Computed values

Task: estimate the DFT (PBEsol) result for orthorhombic Ge<sub>4</sub>Ni<sub>3</sub>Pt (space group Cmmm).
Answer: lowest optical phonon frequency at Γ (imaginary shown as negative) -60.92 cm⁻¹